dangling bond of N3≡Ga• type near the GaN(1-100)/SiO2 interface, 0.7 Å into the GaN from interface 2; DFT-r2SCAN (remark: one site in one model; one charge is only metastable; the same calculation in HSE06 failed its lab check on Si and SiC); 0/-1 trap level above the GaN valence band edge 3.16 eV
oxygen vacancy near the Al2O3/GaN(0001) interface, 3.1 Å into the amorphous Al2O3 from interface 1, the Ga face, (0001), of GaN against Al2O3, at a site bonded to 3 Al; DFT-r2SCAN (remark: one site in one model; not converged with the cell's size; a lower structure may be missing; the same calculation in HSE06 missed its lab check); +2/0 trap level above the GaN valence band edge 2.13 eV